{"formula": "tungsten ruthenium silicide WRu₂Si", "case": "thin (110)-oriented layer, ca. 8 Å thick, in the ordered crystal's own setting, outermost Ru sites occupied by Co", "xc": "HSE", "work function [eV]": 4.54}
{"formula": "HfAgZn", "sg": "I4mm", "case": "(110) surface, 10.8 Å film", "xc": "HSE03", "work function [eV]": 4.03}
{"formula": "MnAl", "sg": "Pm-3m", "case": "(110) surface, 6.2 Å film", "xc": "r²SCAN", "work function [eV]": 4.58}
{"formula": "tetragonal lanthanum silver silicide LaAg₂Si₂(100)", "sg": "I4/mmm, #139", "case": "d_slab = 6.4 Å", "xc": "SCAN+rVV10", "work function [eV]": 3.97}
{"formula": "orthorhombic lanthanum nickel gallium silicide La₂NiGaSi₂(100)", "sg": "Imm2, #44", "case": "d_slab = 6.2 Å", "xc": "HSE", "work function [eV]": 3.65}
{"formula": "tetragonal zirconium gallium selenide ZrGaSe(100)", "sg": "P4/nmm, #129", "case": "d_slab = 7.3 Å", "xc": "DFT-LDA", "work function [eV]": 4.62}
{"formula": "Ba4Sr3Ca2", "sg": "C2/m", "case": "(010) surface, 13.3 Å film", "xc": "r²SCAN+SOC", "work function [eV]": 2.54}
{"formula": "rhombohedral iridium oxide IrO₃(112̄0)", "sg": "R3̄c, #167", "case": "d_slab = 7.2 Å", "xc": "r²SCAN+D3(BJ)-ATM", "work function [eV]": 6.80}
{"formula": "cubic lanthanum rhodium silicide LaRhSi(001)", "sg": "P2₁3, #198", "case": "d_slab = 6.3 Å", "xc": "HSE12s+SOC", "work function [eV]": 3.32}
{"formula": "tetragonal La-Y-In compound La₄YIn₅(110)", "sg": "P4/mmm, #123", "case": "d_slab = 10.8 Å", "xc": "GGA-PBEsol", "work function [eV]": 3.00}
{"formula": "tetragonal V-Pd-Ag compound VPd₂Ag(110)", "sg": "P4/mmm, #123", "case": "d_slab = 5.9 Å", "xc": "GGA-PBEsol", "work function [eV]": 4.71}
{"formula": "rhombohedral zirconium carbide Zr₃C(112̄0)", "sg": "R3̄m, #166", "case": "d_slab = 9.7 Å", "xc": "DFT-LDA", "work function [eV]": 3.44}
{"formula": "Ti2VSe6", "sg": "C2/m", "case": "sheet, 1 layer", "xc": "r²SCAN+D3(BJ)", "work function [eV]": 5.76}
{"formula": "tetragonal Sc-Zn compound Sc₂Zn(100)", "sg": "I4/mmm, #139", "case": "d_slab = 6.5 Å", "xc": "GGA-PBEsol", "work function [eV]": 3.27}
{"formula": "tetragonal Mg-Sc-Zn compound Mg₂ScZn(100)", "sg": "I4/mmm, #139", "case": "d_slab = 9.0 Å", "xc": "DFT-LDA", "work function [eV]": 3.81}
{"formula": "tetragonal Ta-Nb compound TaNb₉(101)", "sg": "P4/mmm, #123", "case": "d_slab = 12.8 Å", "xc": "HSE", "work function [eV]": 3.57}
{"formula": "trigonal Ba-La-Co compound BaLa₂Co(112̄0)", "sg": "P3̄m1, #164", "case": "d_slab = 10.1 Å", "xc": "TASK", "work function [eV]": 2.12}
{"formula": "trigonal strontium silver copper antimonide SrAgCu₂Sb₂(101̄0)", "sg": "P3̄m1, #164", "case": "d_slab = 7.6 Å", "xc": "WC", "work function [eV]": 4.38}
{"formula": "Cs5CuAs2", "sg": "R-3m", "case": "(10-10) surface, 8.8 Å film", "xc": "BEEF-vdW", "work function [eV]": 2.03}
{"formula": "tetragonal Pd-Au compound Pd₃Au(100)", "sg": "I4/mmm, #139", "case": "d_slab = 5.9 Å", "xc": "HSE", "work function [eV]": 5.24}
{"formula": "rhombohedral calcium iridium oxide CaIrO₃(0001)", "sg": "R3̄, #148", "case": "d_slab = 19.4 Å", "xc": "r²SCAN", "work function [eV]": 4.84}
{"formula": "monoclinic Pd-Au-In compound PdAu₃In₂(100)", "sg": "C2/m, #12", "case": "d_slab = 17.8 Å", "xc": "BEEF-vdW", "work function [eV]": 4.56}
{"formula": "hexagonal Y₂TeS(112̄0)", "sg": "P6₃/mmc, #194", "case": "d_slab = 4.0 Å", "xc": "vdW-DF2", "work function [eV]": 3.85}
{"formula": "tetragonal CuPdSrAsSb(100)", "sg": "P4/nmm, #129", "case": "d_slab = 6.8 Å", "xc": "GGA-PBEsol", "work function [eV]": 3.94}
{"formula": "Ba-Mg-Y compound Ba₄Mg₅Y", "case": "thin (110)-oriented layer, ca. 12 Å thick, in the ordered crystal's own setting, outermost Ba sites occupied by Ca", "xc": "r²SCAN", "work function [eV]": 3.00}
{"formula": "orthorhombic sodium oxide NaO₃(110)", "sg": "Imm2, #44", "case": "d_slab = 13.4 Å", "xc": "r²SCAN", "work function [eV]": 4.55}
{"formula": "SrAuBi", "sg": "P63mc", "case": "(11-20) surface, 9.6 Å film", "xc": "GGA-PBEsol", "work function [eV]": 3.48}
{"formula": "Rb2Pt3S4", "sg": "Fmmm", "case": "(110) surface, 11.0 Å film", "xc": "r²SCAN", "work function [eV]": 4.15}
{"formula": "tetragonal lanthanum copper iridium germanide LaCuIrGe₂(100)", "sg": "I4̄m2, #119", "case": "d_slab = 8.3 Å", "xc": "rev-vdW-DF2", "work function [eV]": 3.72}
{"formula": "orthorhombic gold antimonide Au₃Sb₂(010)", "sg": "Ibam, #72", "case": "d_slab = 22.7 Å", "xc": "r²SCAN", "work function [eV]": 4.71}
{"formula": "tetragonal Fe-Pt-Ni compound Fe₂PtNi(100)", "sg": "I4̄m2, #119", "case": "d_slab = 7.3 Å", "xc": "HSEsol", "work function [eV]": 4.42}
{"formula": "tetragonal Ba-Mg-Au-Ga compound BaMgAu₂Ga(100)", "sg": "I4̄m2, #119", "case": "d_slab = 8.9 Å", "xc": "BEEF-vdW", "work function [eV]": 3.38}